With r2SCAN+SOC + Boltzmann transport with a constant mean free path, we obtain for La5B2N6 (No. 12) (r2SCAN-optimized geometry with lattice parameters b < c < a) (remark: not checked against measurements) a transverse ordinary magnetoresistance Δρ/ρ_0 (three-axis mean, B × mean free path = 100 T·nm) of 0.39 %, a transverse ordinary magnetoresistance Δρ/ρ_0 (three-axis mean, B × mean free path = 1000 T·nm) of 29 %, a longitudinal orbital MR ratio [ρ(B) − ρ(0)]/ρ(0) at Bℓ = 100 T nm, three-axis mean of 0.053 % and a longitudinal orbital MR ratio [ρ(B) − ρ(0)]/ρ(0) at Bℓ = 1000 T nm, three-axis mean of 3.3 %.